Crystal	Symmetry	Theory	Remark	ΔEf [eV/atom]
VPd₅Zn	P4/mmm, No. 123	TPSS	-	-0.22
NbTa₂Ge₂Si₄	C222, No. 21	r2SCAN+SOC	-	-0.39
Ti₄InSnC₂	P6̄m2, No. 187	AM05	doubtful: it includes the strain energy of another functional's geometry	-0.79
CsRbTe	P42/mmc	PET-OMAD-S (machine-learned potential)	-	-1.00